Simulation summary

a (10-12) grain boundary in Ru with O in hole 1; PET-MAD (a learned potential); GB segregation energy E_seg per defect -1.70 eV; grain boundary expansion 0.498 Å
(20-21) GB in Ru with S inserted in interstice 3; DFT-r2SCAN; GB segregation energy E_seg per defect -0.722 eV; γGB 0.532 J/m²; grain boundary expansion 0.602 Å; RA product 0.7044 fΩ m²